First-principles data

Within PET-OMat-S (machine-learned potential), HgMn3STe3 (P3m1) is found to have an elastic stiffness coefficient c44 of 10.14 GPa. Within EAM (force field), Co6TaTi (P4/mmm) is found to have an elastic stiffness coefficient c44 of 99.13 GPa. Within PET-MAD-S 1.6 (machine-learned potential), alpha-germanium(II) telluride (R3m) is found to have an elastic stiffness coefficient c44 of 31.59 GPa. TaNbPt6 (P4/mmm) was studied in PET-OMat-S (machine-learned potential), where its elastic stiffness coefficient c44 equals 85.03 GPa. Within PET-OMat-S (machine-learned potential), NbZrBSi (R3m) is found to have an elastic stiffness coefficient c44 of 112.2 GPa, a Poisson's ratio ν_H in the Hill approximation of 0.294, a longitudinal wave speed c_L in a polycrystal of 6.551 km s⁻¹, a polycrystalline shear wave velocity of 3.537 km s⁻¹ and an elastic-constant Debye temperature T_D of 469.2 K. MoY6O12 (R-3) was studied in MACE-MPA-0 (machine-learned potential), where its elastic stiffness coefficient c44 equals 67.14 GPa, its Poisson's ratio ν_H in the Hill approximation equals 0.306, its longitudinal wave speed c_L in a polycrystal equals 6.486 km s⁻¹, its polycrystalline shear wave velocity equals 3.426 km s⁻¹ and its elastic-constant Debye temperature T_D equals 473.6 K. Within SevenNet-l3i5 (machine-learned potential), Li2NbBiO6 (R3) is found to have an elastic stiffness coefficient c44 of 8.33 GPa, a Poisson's ratio ν_H in the Hill approximation of 0.370, a longitudinal wave speed c_L in a polycrystal of 4.112 km s⁻¹, a polycrystalline shear wave velocity of 1.865 km s⁻¹ and an elastic-constant Debye temperature T_D of 270.6 K. Within MACE-MPA-0 (machine-learned potential), Co3Ru2Nb (P3m1) is found to have an elastic stiffness coefficient c44 of 56.82 GPa. Within DFT-LDA, rock-salt indium monoantimonide (Fm-3m) is found to have an elastic stiffness coefficient c44 of 7.41 GPa. Within PBE+D3(BJ), GaInSeTe (P-6m2) is found to have an elastic stiffness coefficient c44 of 9.04 GPa and a Poisson's ratio ν_H in the Hill approximation of 0.273. GaAlSbBi (P3m1) was studied in PET-OMat-S (machine-learned potential), where its elastic stiffness coefficient c44 equals 20.15 GPa, its Poisson's ratio ν_H in the Hill approximation equals 0.257, its longitudinal wave speed c_L in a polycrystal equals 3.584 km s⁻¹, its polycrystalline shear wave velocity equals 2.050 km s⁻¹ and its elastic-constant Debye temperature T_D equals 213.8 K. CaGe3Se2S2 (P4/mmm) was studied in DFT (PBEsol), where its elastic stiffness coefficient c44 equals 26.30 GPa. CuNi2Co (I-4m2) was studied in PET-OMat-S (machine-learned potential), where its elastic stiffness coefficient c44 equals 113.9 GPa, its Poisson's ratio ν_H in the Hill approximation equals 0.316, its longitudinal wave speed c_L in a polycrystal equals 5.636 km s⁻¹, its polycrystalline shear wave velocity equals 2.921 km s⁻¹ and its elastic-constant Debye temperature T_D equals 437.4 K. Within MACE-MPA-0 (machine-learned potential), YLuO3 (P3m1) is found to have an elastic stiffness coefficient c44 of 83.50 GPa, a Poisson's ratio ν_H in the Hill approximation of 0.357, a longitudinal wave speed c_L in a polycrystal of 5.316 km s⁻¹, a polycrystalline shear wave velocity of 2.506 km s⁻¹ and an elastic-constant Debye temperature T_D of 354.6 K. Within PET-OMAD-S (machine-learned potential), GaInAsN (R3m) is found to have an elastic stiffness coefficient c44 of 23.42 GPa, a Poisson's ratio ν_H in the Hill approximation of 0.396, an empirically estimated Vickers hardness of 2.485 GPa, a longitudinal wave speed c_L in a polycrystal of 3.967 km s⁻¹, a polycrystalline shear wave velocity of 1.647 km s⁻¹ and an elastic-constant Debye temperature T_D of 209.0 K. Within SevenNet-0 (machine-learned potential), Hf3Na2Cl8 (R-3m) is found to have an elastic stiffness coefficient c44 of 11.58 GPa, a Poisson's ratio ν_H in the Hill approximation of 0.319, a longitudinal wave speed c_L in a polycrystal of 3.591 km s⁻¹, a polycrystalline shear wave velocity of 1.854 km s⁻¹ and an elastic-constant Debye temperature T_D of 216.6 K. Al5P2As2Sb (R3m) was studied in PET-OMAD-S (machine-learned potential), where its elastic stiffness coefficient c44 equals 31.41 GPa. Within revPBE+D3(BJ), Hg2Zn2S3Se (P3m1) is found to have an elastic stiffness coefficient c44 of 15.31 GPa, a Poisson's ratio ν_H in the Hill approximation of 0.368, a longitudinal wave speed c_L in a polycrystal of 3.646 km s⁻¹, a polycrystalline shear wave velocity of 1.669 km s⁻¹ and an elastic-constant Debye temperature T_D of 196.9 K. Within SevenNet-l3i5+D3(BJ) (machine-learned potential), TiHfPb2O6 (P4mm) is found to have an elastic stiffness coefficient c44 of 38.56 GPa, a Poisson's ratio ν_H in the Hill approximation of 0.314, a longitudinal wave speed c_L in a polycrystal of 4.657 km s⁻¹, a polycrystalline shear wave velocity of 2.426 km s⁻¹ and an elastic-constant Debye temperature T_D of 339.2 K. Within r2SCAN meta-GGA, CsCl-type AuLu is found to have an elastic stiffness coefficient c44 of 49.98 GPa, a Poisson's ratio ν_H in the Hill approximation of 0.311, a longitudinal wave speed c_L in a polycrystal of 3.425 km s⁻¹, a polycrystalline shear wave velocity of 1.794 km s⁻¹ and an elastic-constant Debye temperature T_D of 214.6 K. Measurements on LaS (Fm-3m) find a Debye temperature of 276 K (NaCl type, calorimetric, from specific heat at helium temperatures). rock-salt lanthanum monosulphide was studied in optB88-vdW, where its elastic stiffness coefficient c44 equals 17.85 GPa, its Poisson's ratio ν_H in the Hill approximation equals 0.312, its longitudinal wave speed c_L in a polycrystal equals 4.919 km s⁻¹, its polycrystalline shear wave velocity equals 2.572 km s⁻¹ and its elastic-constant Debye temperature T_D equals 290.6 K. Ga3As2Bi (I-4m2) was studied in r2SCAN meta-GGA, where its elastic stiffness coefficient c44 equals 43.91 GPa, its Poisson's ratio ν_H in the Hill approximation equals 0.246, its longitudinal wave speed c_L in a polycrystal equals 4.188 km s⁻¹, its polycrystalline shear wave velocity equals 2.429 km s⁻¹ and its elastic-constant Debye temperature T_D equals 272.3 K. Experiment gives Na (Im-3m) a C44 of 4.2 GPa (bcc) and a Poisson's ratio of 0.315. Within DFT-LDA, Na (Im-3m) is found to have an elastic stiffness coefficient c44 of 7.54 GPa and a Poisson's ratio ν_H in the Hill approximation of 0.315. Within MACE-MPA-0 (machine-learned potential), In2Ga2PSb3 (R3m) is found to have an elastic stiffness coefficient c44 of 18.44 GPa. ZrMoCSi (R3m) was studied in PET-OMat-S (machine-learned potential), where its elastic stiffness coefficient c44 equals 14.08 GPa, its Poisson's ratio ν_H in the Hill approximation equals 0.414, its longitudinal wave speed c_L in a polycrystal equals 5.613 km s⁻¹, its polycrystalline shear wave velocity equals 2.144 km s⁻¹ and its elastic-constant Debye temperature T_D equals 296.3 K. Within PET-MAD-S 1.6 (machine-learned potential), Cd2HgSe3 (P3m1) is found to have an elastic stiffness coefficient c44 of 12.32 GPa, a Poisson's ratio ν_H in the Hill approximation of 0.363, a longitudinal wave speed c_L in a polycrystal of 3.257 km s⁻¹, a polycrystalline shear wave velocity of 1.508 km s⁻¹ and an elastic-constant Debye temperature T_D of 164.3 K. fluorite-type Sn2Pt (Fm-3m) was studied in DFT-LDA, where its elastic stiffness coefficient c44 equals 18.43 GPa. Al2Cu3Ni2 (R3m) was studied in EAM (force field) (remark: doubtful: it relaxed to a cell whose proportions differ from the given one's by over 8%), where its elastic stiffness coefficient c44 equals 21.32 GPa, its Poisson's ratio ν_H in the Hill approximation equals 0.340, its longitudinal wave speed c_L in a polycrystal equals 3.995 km s⁻¹, its polycrystalline shear wave velocity equals 1.967 km s⁻¹ and its elastic-constant Debye temperature T_D equals 280.3 K. Within DFT (PBE), ZrSiS (P4/nmm) is found to have an elastic stiffness coefficient c44 of 84.88 GPa, a Poisson's ratio ν_H in the Hill approximation of 0.223, a longitudinal wave speed c_L in a polycrystal of 7.011 km s⁻¹, a polycrystalline shear wave velocity of 4.188 km s⁻¹ and an elastic-constant Debye temperature T_D of 535.4 K. Within MACE-MPA-0 (machine-learned potential), Sc2CaSnO6 (R3) is found to have an elastic stiffness coefficient c44 of 68.17 GPa, a Poisson's ratio ν_H in the Hill approximation of 0.296, a longitudinal wave speed c_L in a polycrystal of 7.300 km s⁻¹, a polycrystalline shear wave velocity of 3.930 km s⁻¹ and an elastic-constant Debye temperature T_D of 557.5 K. Within SevenNet-0 (machine-learned potential), Fe3Pd2 (I4/mmm) is found to have an elastic stiffness coefficient c44 of 148.1 GPa. Co3VGeSi3 (R3) was studied in MACE-MPA-0 (machine-learned potential), where its elastic stiffness coefficient c44 equals 92.26 GPa.